Computed values

a free-standing (101) film of 5 cation layers cut from tetragonal (P42/nmc) ZrO2, indexed on a 3.6 × 3.6 × 5.2 Å cell, with 3 HCl taken up on each face per 45 Å² cell | r2SCAN+rVV10 (remark: the same calculation in HSE06 missed its lab check; sensitive to the arrangement of H; the k-mesh can miss a band edge) | ionisation potential from the bulk valence band maximum averaged over the two faces: 8.46 eV
a free-standing (100) film of 6 cation layers cut from polar orthorhombic (Pca21) HfO2, polar axis c, at +3% biaxial strain, bare | one-shot HSE06 on r2SCAN+rVV10 orbitals and geometries (remark: this method missed its lab check; it may have no barrier to the lower form; only metastable; the k-mesh can miss a band edge) | ionisation potential from the bulk valence band maximum averaged over the two faces: 8.47 eV
a free-standing (010) film of 3 cation layers cut from brookite (Pbca) TiO2, indexed on a 9.2 × 5.4 × 5.1 Å cell, bare | HSE06 on r2SCAN+rVV10 geometries (remark: not checked against measurements; the k-mesh can miss a band edge) | VBM depth below the mean vacuum level of the two faces: 8.57 eV | χ (mean of both faces): 3.84 eV | computed energy band gap (counting any surface states): 4.73 eV
M-phase (P21/c) Hf₀.₅Zr₀.₅O₂ (001) film with 6 layers of metal ions and vacuum on both sides, clean slab, biaxial strain ε = -1.5%, Hf planes alternating with Zr planes | HSE06 on r2SCAN+rVV10 geometries (remark: not checked against measurements; the k-mesh can miss a band edge) | ionisation potential referenced to the higher of the two faces' vacuum levels: 8.20 eV | ionization energy (IE) on the side with the lower vacuum energy: 8.08 eV | electron affinity of the surface with the higher vacuum level: 3.18 eV | E_vac − E_CBM on the side where the vacuum level is lower: 3.06 eV | computed energy band gap (counting any surface states): 5.02 eV